Computed values

Q: What does r²SCAN on r²SCAN+rVV10 geometries give for a Cl atom (in ClMoO2; bonded to Mo) of reacted MoO2Cl2 (split into ClMoO2 (on F, O and Zn) and Cl (on Zn)) on fluorinated wurtzite ZnO(10-10), with 11.9 F per nm² (coverage 0.75 per nm²) (remark: the surface is metastable, as it has a lower form; other products may be lower)?
A: The ground-state Bader charge of Cl is -0.45 e, the Q<sub>Bader</sub> of Cl (final state, incl. core-hole charge) is 0.14 e and the Bader electrons gained by the adsorbate upon core-hole creation (overestimates the charge transfer) is 0.28.